ordered Zr0.2Ti0.8Se2 in P-3m1, on the lattice of ZrTi4S10 by rVV10 → elastic stiffness constant C33 135.1 GPa, elastic stiffness constant C44 37.99 GPa, Poisson's ratio νH in the Hill approximation 0.273
YPo in P63/mmc by rev-vdW-DF2 → elastic stiffness constant C33 89.33 GPa, elastic stiffness constant C44 30.50 GPa, Poisson's ratio νH in the Hill approximation 0.310, polycrystalline longitudinal elastic wave velocity vl 3.332 km/s, shear sound speed (polycrystalline) 1.747 km/s, Debye temperature from elastic constants 183.8 K
TiTa4Re5 in P4/mmm, on the lattice of TiTa4Mn5 by r2SCAN → elastic stiffness constant C33 789.4 GPa, elastic stiffness constant C44 196.2 GPa, Poisson's ratio νH in the Hill approximation 0.311, polycrystalline longitudinal elastic wave velocity vl 6.113 km/s, shear sound speed (polycrystalline) 3.198 km/s, Debye temperature from elastic constants 443.0 K
HfCr3C2N2 in R-3m by PBEsol (remark: not the ground state) → elastic stiffness constant C33 371.0 GPa, elastic stiffness constant C44 79.23 GPa, Poisson's ratio νH in the Hill approximation 0.287, polycrystalline longitudinal elastic wave velocity vl 6.291 km/s, shear sound speed (polycrystalline) 3.439 km/s, Debye temperature from elastic constants 541.7 K
SrCu2PbSb2 in P-3m1 by PBEsol → elastic stiffness constant C33 62.45 GPa, elastic stiffness constant C44 31.03 GPa, Poisson's ratio νH in the Hill approximation 0.286, polycrystalline longitudinal elastic wave velocity vl 3.576 km/s, shear sound speed (polycrystalline) 1.959 km/s, Debye temperature from elastic constants 223.8 K
Cd2TeCl2 in P-3m1 by LDA → elastic stiffness constant C33 44.44 GPa, elastic stiffness constant C44 19.23 GPa, Poisson's ratio νH in the Hill approximation 0.310, polycrystalline longitudinal elastic wave velocity vl 3.376 km/s, shear sound speed (polycrystalline) 1.772 km/s, Debye temperature from elastic constants 203.3 K
Ti3AlN2 MAX phase by PBEsol → elastic stiffness constant C33 340.1 GPa, elastic stiffness constant C44 146.8 GPa, Poisson's ratio νH in the Hill approximation 0.211, polycrystalline longitudinal elastic wave velocity vl 8.860 km/s, shear sound speed (polycrystalline) 5.359 km/s, Debye temperature from elastic constants 777.5 K
Y4PdAu2Zn in R-3m by r2SCAN → elastic stiffness constant C33 137.8 GPa, elastic stiffness constant C44 34.28 GPa, Poisson's ratio νH in the Hill approximation 0.326, polycrystalline longitudinal elastic wave velocity vl 3.967 km/s, shear sound speed (polycrystalline) 2.017 km/s, Debye temperature from elastic constants 238.2 K